Calculated properties

Formula; Space group; Functional; Remark; Result
monoclinic Mg2V2I3Br5; Cm, monoclinic; rVV10; not the ground state; Poisson's ratio (Hill average) 0.288
cubic MgGa2Se4; Fd-3m, cubic; AM05; -; Poisson's ratio (Hill average) 0.347
cubic TiPdSi; F-43m, cubic; PBEsol; -; "Poisson's ratio (Hill average) 0.327; longitudinal speed of sound in a polycrystal 6.279 km/s; transverse speed of sound in a polycrystal 3.184 km/s; elastic Debye temperature 418.7 K"
cubic W6GeSi; Pm-3, cubic; PBEsol; -; "Poisson's ratio (Hill average) 0.291; longitudinal speed of sound in a polycrystal 5.336 km/s; transverse speed of sound in a polycrystal 2.895 km/s; elastic Debye temperature 390.8 K"
cubic Ti4BN3; Pm-3m, cubic; r²SCAN; -; "Poisson's ratio (Hill average) 0.215; longitudinal speed of sound in a polycrystal 10.01 km/s; transverse speed of sound in a polycrystal 6.032 km/s; elastic Debye temperature 924.5 K"
cubic Ti3CrN4; Pm-3m, cubic; BEEF-vdW; -; "Poisson's ratio (Hill average) 0.232; longitudinal speed of sound in a polycrystal 9.385 km/s; transverse speed of sound in a polycrystal 5.545 km/s; elastic Debye temperature 864.6 K"
cubic Ba2AuAs; Fm-3m, cubic; r²SCAN; -; "Poisson's ratio (Hill average) 0.259; longitudinal speed of sound in a polycrystal 3.112 km/s; transverse speed of sound in a polycrystal 1.774 km/s; elastic Debye temperature 185.4 K"
BaCaCuAg; Amm2; PBEsol; -; "Poisson's ratio (Hill average) 0.301; longitudinal speed of sound in a polycrystal 3.080 km/s; transverse speed of sound in a polycrystal 1.643 km/s; elastic Debye temperature 178.9 K"
cubic CdHf3N4; Pm-3m, cubic; PBEsol; -; "Poisson's ratio (Hill average) 0.254; longitudinal speed of sound in a polycrystal 6.085 km/s; transverse speed of sound in a polycrystal 3.493 km/s; elastic Debye temperature 508.6 K"
Co2Pd3Pt3; Fmmm; PBEsol; -; "Poisson's ratio (Hill average) 0.323; longitudinal speed of sound in a polycrystal 4.852 km/s; transverse speed of sound in a polycrystal 2.479 km/s; elastic Debye temperature 344.2 K"
V2MoFe; Fm-3m; HISS; -; "Poisson's ratio (Hill average) 0.265; longitudinal speed of sound in a polycrystal 7.250 km/s; transverse speed of sound in a polycrystal 4.098 km/s; elastic Debye temperature 582.2 K"
tetragonal Mn2CuSi; P4/mmm, tetragonal; PBEsol; -; "Poisson's ratio (Hill average) 0.279; longitudinal speed of sound in a polycrystal 6.590 km/s; transverse speed of sound in a polycrystal 3.646 km/s; elastic Debye temperature 535.0 K"
cubic Zr3P4; I-43d, cubic; PBEsol; -; "Poisson's ratio (Hill average) 0.256; longitudinal speed of sound in a polycrystal 6.777 km/s; transverse speed of sound in a polycrystal 3.881 km/s; elastic Debye temperature 500.1 K"
cubic KRb2P; Fm-3m, cubic; r²SCAN; -; Poisson's ratio (Hill average) 0.343
monoclinic HfTaWMo; Pm, monoclinic; PBEsol; -; "Poisson's ratio (Hill average) 0.358; longitudinal speed of sound in a polycrystal 4.391 km/s; transverse speed of sound in a polycrystal 2.067 km/s; elastic Debye temperature 268.9 K"
TiOs2Sn; Fm-3m; PBEsol; -; "Poisson's ratio (Hill average) 0.290; longitudinal speed of sound in a polycrystal 5.341 km/s; transverse speed of sound in a polycrystal 2.905 km/s; elastic Debye temperature 388.2 K"